DFT (r2SCAN) predicts that the (100) surface of GaB2As3 (Imm2) (7.2 Å film) has a mean distance to the nearest neighbour of 2.109 Å, a distance between the film's outermost nuclei of 5.933 Å and a shortest distance between two atoms of 2.027 Å.
r2SCAN+rVV10 gives a sheet of GST124 (R3m, no. 160) (number of layers: 1) a mean distance to the nearest neighbour of 2.963 Å, a height between the outermost atoms of 11.08 Å and a lattice constant a of 4.220 Å.
DFT-PBE predicts that the (101) surface of L10 NiFe (P4/mmm, no. 123) (t_film = 12.4 Å) has a mean distance to the nearest neighbour of 2.485 Å, a distance between the film's outermost nuclei of 10.23 Å and a shortest distance between two atoms of 2.475 Å.
DFT-PBE predicts that the (10-10) surface of delafossite silver chromite (R-3m, no. 166) (t_film = 5.2 Å) (remark: not the ground state) has a mean distance to the nearest neighbour of 1.924 Å, a distance between the film's outermost nuclei of 4.903 Å and a shortest distance between two atoms of 1.681 Å.
DFT-PBEsol gives the (11-20) surface of PbSnSTe (R3m, no. 160) (t_film = 6.5 Å) a mean distance to the nearest neighbour of 2.718 Å, a distance between the film's outermost nuclei of 4.551 Å and a shortest distance between two atoms of 2.431 Å.
DFT-PBEsol gives a (100) film of AlSnN2Br (approximately 7 Å thick, indexed in the ordered unit cell, with I on the outermost Br sites) a mean distance to the nearest neighbour of 2.021 Å, a height between the outermost atoms of 6.913 Å and a distance from a replaced site to the nearest atom of the rest of the film of 2.755 Å.
DFT-PBEsol gives the (101) surface of nickel(II) sulfide (P42/mmc, no. 131) (t_film = 11.4 Å) a mean distance to the nearest neighbour of 2.127 Å, a distance between the film's outermost nuclei of 9.611 Å and a shortest distance between two atoms of 2.076 Å.
DFT-PBEsol gives the (101) surface of CuAl2-type chromium diantimonide (I4/mcm, no. 140) (t_film = 8.5 Å) a mean distance to the nearest neighbour of 2.705 Å, a distance between the film's outermost nuclei of 6.990 Å and a shortest distance between two atoms of 2.674 Å.
DFT-PBEsol predicts that the (100) surface of AgCuSn (I4/mmm, no. 139) (t_film = 4.1 Å) has a mean distance to the nearest neighbour of 2.572 Å, a distance between the film's outermost nuclei of 3.542 Å and a shortest distance between two atoms of 2.495 Å.
PBE+D3(BJ) predicts that a sheet of NbSn3S8 (P-3m1, no. 164) (number of layers: 1) has a mean distance to the nearest neighbour of 2.529 Å, a height between the outermost atoms of 2.985 Å and a lattice constant a of 7.303 Å.
DFT-PBE predicts that the (100) surface of Zn3O2S (Imm2, no. 44) (t_film = 5.2 Å) has a mean distance to the nearest neighbour of 1.987 Å, a distance between the film's outermost nuclei of 4.148 Å and a shortest distance between two atoms of 1.882 Å.
PBE+D3(BJ) gives a sheet of ZrMoS4 (Pmmn) (2 layers) a mean distance to the nearest neighbour of 2.446 Å, a height between the outermost atoms of 9.155 Å and a mean spacing of the layers of 5.949 Å.
DFT-PBEsol gives the (10-10) surface of Ti2NbAl3 (P-3m1) (7.8 Å film) a mean distance to the nearest neighbour of 2.651 Å, a distance between the film's outermost nuclei of 6.649 Å and a shortest distance between two atoms of 2.605 Å.
DFT-PBEsol gives the (11-20) surface of ScNbC2 (R-3m, no. 166) (t_film = 7.9 Å) a mean distance to the nearest neighbour of 2.155 Å, a distance between the film's outermost nuclei of 6.315 Å and a shortest distance between two atoms of 2.057 Å.
DFT-PBEsol predicts that the (110) surface of L10 NiCu (t_film = 10.5 Å) has a mean distance to the nearest neighbour of 2.440 Å, a distance between the film's outermost nuclei of 8.729 Å and a shortest distance between two atoms of 2.404 Å.
DFT-PBE gives the (001) surface of Ag2CuAl2 (C2/m, no. 12) (t_film = 4.6 Å) a mean distance to the nearest neighbour of 2.693 Å, a distance between the film's outermost nuclei of 3.273 Å and a shortest distance between two atoms of 2.688 Å.
DFT-PBE gives the (100) surface of Li2CN2 (I4/mmm) (5.6 Å film) a mean distance to the nearest neighbour of 1.547 Å, a distance between the film's outermost nuclei of 3.615 Å and a shortest distance between two atoms of 1.237 Å.
DFT-PBE predicts that the (001) surface of Li2MnCoAs2 (P-4m2, no. 115) (t_film = 6.2 Å) (remark: doubtful) has a mean distance to the nearest neighbour of 2.527 Å, a distance between the film's outermost nuclei of 3.981 Å and a shortest distance between two atoms of 2.417 Å.
DFT (r2SCAN) predicts that the (110) surface of double perovskite BYNO (t_film = 5.9 Å) has a mean distance to the nearest neighbour of 2.112 Å, a distance between the film's outermost nuclei of 5.136 Å and a shortest distance between two atoms of 1.828 Å.
DFT-PBEsol gives the (11-20) surface of wurtzite InN (P63mc) (7.1 Å film) a mean distance to the nearest neighbour of 2.096 Å, a distance between the film's outermost nuclei of 5.397 Å and a shortest distance between two atoms of 2.060 Å.
DFT-PBEsol predicts that the (101) surface of TaP4 (P4/mmm, no. 123) (t_film = 5.4 Å) has a mean distance to the nearest neighbour of 2.276 Å, a distance between the film's outermost nuclei of 2.993 Å and a shortest distance between two atoms of 2.214 Å.
DFT-PBEsol gives a sheet of HfSn2Te6 a mean distance to the nearest neighbour of 2.894 Å, a height between the outermost atoms of 3.573 Å, a lattice constant a of 3.836 Å, a lattice constant b of 21.87 Å and a mean distance from Te to its 3 nearest neighbours of 2.922 Å.
DFT (LDA) predicts that the (11-20) surface of InGaNAs (P3m1, no. 156) (t_film = 3.5 Å) has a mean distance to the nearest neighbour of 2.052 Å, a distance between the film's outermost nuclei of 2.985 Å and a shortest distance between two atoms of 1.837 Å.
DFT-PBE gives the (110) surface of BaFe2S3 (Cmcm, no. 63) (t_film = 13.5 Å) (remark: doubtful) a mean distance to the nearest neighbour of 2.327 Å, a distance between the film's outermost nuclei of 12.25 Å and a shortest distance between two atoms of 2.143 Å.